First-principles data

Within r²SCAN shifted to the HSE06 gap + SOC, orthorhombic BaSbO2At in Cmcm, orthorhombic is found to have a real part of the refractive index for E ∥ a at 589 nm of 2.29, a b-axis refractive index at 589 nm of 2.25 and a n (E ∥ c, λ = 589 nm) of 2.32.
Within r²SCAN shifted to the HSE06 gap, Sr2N2S in C2/c is found to have a refractive index (589 nm, 39° from c) of 2.24, an index of refraction at 26° to the a-axis for a wavelength of 589 nm of 2.41 and a b-axis refractive index at 589 nm of 4.03.
monoclinic GeOF2 in C2/m, monoclinic was studied in r²SCAN+rVV10 shifted to the HSE06 gap, where its n (E ∥ c, λ = 589 nm) equals 1.52, its refractive index along a* (λ = 589 nm) equals 1.54 and its b-axis refractive index at 589 nm equals 1.59.
monoclinic TlInF4 in C2/c, monoclinic was studied in r²SCAN shifted to the HSE06 gap, where its index of refraction at 44° to the a-axis for a wavelength of 589 nm equals 1.71, its b-axis refractive index at 589 nm equals 1.72 and its refractive index (589 nm, 27° from c) equals 1.74.
Within r²SCAN shifted to the HSE06 gap, monoclinic CsZn4(BO3)(PO4)2 in P2_1/m, monoclinic is found to have a refractive index n for 589 nm light polarised normal to (001) of 1.59, a real part of the refractive index for E ∥ a at 589 nm of 1.61 and a b-axis refractive index at 589 nm of 1.62.
Within r²SCAN+rVV10 shifted to the HSE06 gap, monoclinic C3H10Br3NSn in P2_1, monoclinic is found to have a refractive index (589 nm, 22° from c) of 1.97, a b-axis refractive index at 589 nm of 1.99 and an index of refraction at 16° to the a-axis for a wavelength of 589 nm of 2.04.
Within r²SCAN shifted to the HSE06 gap + SOC, monoclinic bismuth diselenide (BiSe2) in C2/m, monoclinic is found to have a refractive index (589 nm, 8° from c) of 3.64, a b-axis refractive index at 589 nm of 3.48 and an index of refraction at 589 nm approximately perpendicular to the bc-plane of 4.57.
Within r²SCAN+rVV10 shifted to the HSE06 gap, monoclinic TlHgRuCl6 in C2, monoclinic is found to have a refractive index (589 nm, 20° from c) of 1.75, a b-axis refractive index at 589 nm of 1.97 and an index of refraction at 45° to the a-axis for a wavelength of 589 nm of 2.03.
Within r²SCAN shifted to the HSE06 gap, monoclinic NaGdAs2O7 in C2, monoclinic is found to have an index of refraction at 18° to the a-axis for a wavelength of 589 nm of 1.70, a refractive index (589 nm, 30° from c) of 1.71 and a b-axis refractive index at 589 nm of 1.72.
Ac2CdOsO8 in P-1 was studied in r²SCAN shifted to the HSE06 gap, where its refractive index at 589 nm for light polarized at 13° to b equals 3.19, its index of refraction at 19° to the a-axis for a wavelength of 589 nm equals 3.62 and its refractive index n for 589 nm light polarised almost normal to the a–b plane equals 4.05.
trigonal SrMgHgF6 in P-31c, trigonal was studied in r²SCAN shifted to the HSE06 gap, where its RI at 589 nm (polarization ⊥ c) equals 1.51 and its n (E ∥ c, λ = 589 nm) equals 1.48.
triclinic C13H8Co2MoO7 in P-1, triclinic was studied in r²SCAN+rVV10 shifted to the HSE06 gap, where its refractive index at 589 nm for light polarized at 12° to b equals 2.32, its index of refraction at 42° to the a-axis for a wavelength of 589 nm equals 2.37 and its refractive index (589 nm, 28° from c) equals 2.47.
triclinic CsLiN2H4S2O6 in P-1, triclinic was studied in r²SCAN shifted to the HSE06 gap, where its refractive index (589 nm, 46° from c) equals 1.55, its index of refraction at 25° to the a-axis for a wavelength of 589 nm equals 1.57 and its refractive index at 589 nm for light polarized at 31° to b equals 1.57.
Within r²SCAN shifted to the HSE06 gap, RbBa2ReN4 in Pmn21 is found to have a real part of the refractive index for E ∥ a at 589 nm of 2.39, a b-axis refractive index at 589 nm of 2.35 and a n (E ∥ c, λ = 589 nm) of 2.36.
Ba6Y2PtRu3O18 in P3m1 was studied in r²SCAN shifted to the HSE06 gap, where its RI at 589 nm (polarization ⊥ c) equals 2.30 and its n (E ∥ c, λ = 589 nm) equals 3.01.
orthorhombic CsTlAg2I4 in I222, orthorhombic was studied in r²SCAN+rVV10 shifted to the HSE06 gap, where its real part of the refractive index for E ∥ a at 589 nm equals 2.31, its b-axis refractive index at 589 nm equals 2.25 and its n (E ∥ c, λ = 589 nm) equals 2.16.
monoclinic C6H4ClNO3 in P2_1/c, monoclinic was studied in r²SCAN+rVV10 shifted to the HSE06 gap, where its index of refraction at 49° to the a-axis for a wavelength of 589 nm equals 1.53, its b-axis refractive index at 589 nm equals 1.94 and its refractive index (589 nm, 37° from c) equals 2.15.
tetragonal NaCeSe4 in P4/nbm, tetragonal was studied in r²SCAN+rVV10 shifted to the HSE06 gap, where its RI at 589 nm (polarization ⊥ c) equals 3.63 and its n (E ∥ c, λ = 589 nm) equals 2.54.
MgCdCl4 in C2/m was studied in r²SCAN+rVV10 shifted to the HSE06 gap, where its index of refraction at 589 nm approximately perpendicular to the bc-plane equals 1.78, its b-axis refractive index at 589 nm equals 1.81 and its refractive index (589 nm, 5° from c) equals 1.82.
Within r²SCAN shifted to the HSE06 gap, monoclinic SrAg2RuF8 in P2/m, monoclinic is found to have an index of refraction at 31° to the a-axis for a wavelength of 589 nm of 1.77, a b-axis refractive index at 589 nm of 1.92 and a refractive index (589 nm, 37° from c) of 2.24.
Within r²SCAN+rVV10 shifted to the HSE06 gap, BeCdSn2As4 in I-4 is found to have a RI at 589 nm (polarization ⊥ c) of 4.23 and a n (E ∥ c, λ = 589 nm) of 4.08.
tetragonal MgCd4O5 in I-4, tetragonal was studied in r²SCAN shifted to the HSE06 gap, where its RI at 589 nm (polarization ⊥ c) equals 2.23 and its n (E ∥ c, λ = 589 nm) equals 2.26.
Within r²SCAN+U shifted to the HSE06 gap, monoclinic Rb2U3MoO12 in C2/m, monoclinic is found to have a refractive index (589 nm, 43° from c) of 2.21, a b-axis refractive index at 589 nm of 2.33 and an index of refraction at 11° to the a-axis for a wavelength of 589 nm of 2.64.
Within r²SCAN shifted to the HSE06 gap, monoclinic BaSrB2O5 in P2_1/c, monoclinic is found to have a real part of the refractive index for E ∥ a at 589 nm of 1.65, a b-axis refractive index at 589 nm of 1.68 and a refractive index n for 589 nm light polarised normal to (001) of 1.69.
Within r²SCAN shifted to the HSE06 gap, triclinic PbInF4 in P-1, triclinic is found to have a refractive index at 589 nm for light polarized at 40° to b of 1.83, a refractive index at 589 nm for light polarized at 55° to b of 1.84 and an index of refraction at 29° to the a-axis for a wavelength of 589 nm of 1.86.
monoclinic TiSbO3Cl in C2/m, monoclinic was studied in r²SCAN+rVV10 shifted to the HSE06 gap, where its refractive index (589 nm, 37° from c) equals 2.28, its b-axis refractive index at 589 nm equals 2.54 and its index of refraction at 18° to the a-axis for a wavelength of 589 nm equals 2.63.
Within r²SCAN+rVV10 shifted to the HSE06 gap, monoclinic Cs4CuAuP2 in C2/m, monoclinic is found to have a b-axis refractive index at 589 nm of 2.56, a real part of the refractive index for E ∥ a at 589 nm of 2.95 and a n (E ∥ c, λ = 589 nm) of 3.60.
trigonal MgZnTe2 in P3m1, trigonal was studied in r²SCAN shifted to the HSE06 gap + SOC, where its RI at 589 nm (polarization ⊥ c) equals 2.76 and its n (E ∥ c, λ = 589 nm) equals 2.71.
triclinic C12H26N2O10 in P-1, triclinic was studied in r²SCAN+rVV10 shifted to the HSE06 gap, where its refractive index at 589 nm for light polarized at 37° to b equals 1.50, its refractive index at 589 nm for light polarized at 59° to b equals 1.58 and its refractive index (589 nm, 31° from c) equals 1.66.
Within r²SCAN+rVV10 shifted to the HSE06 gap, monoclinic Tl2Sr3I8 in C2/m, monoclinic is found to have a refractive index n for 589 nm light polarised almost normal to the a–b plane of 1.99, a b-axis refractive index at 589 nm of 1.99 and an index of refraction at 6° to the a-axis for a wavelength of 589 nm of 2.04.
Within r²SCAN+U shifted to the HSE06 gap, Na3Co2MnO6 in C2/m is found to have a refractive index (589 nm, 8° from c) of 1.97, an index of refraction at 13° to the a-axis for a wavelength of 589 nm of 2.22 and a refractive index at 589 nm for light polarized at 7° to b of 2.26.
trigonal ceric molybdate (CeMo2O8) in P-3m1, trigonal was studied in r²SCAN+rVV10 shifted to the HSE06 gap, where its RI at 589 nm (polarization ⊥ c) equals 2.24 and its n (E ∥ c, λ = 589 nm) equals 2.19.